Computed values

crystal, symmetry, functional, interband ε2 (3 eV), interband ε2 (5 eV)
Au6 Bi1 Sn1, "Pmm2, #25", r2SCAN, 11, 5.2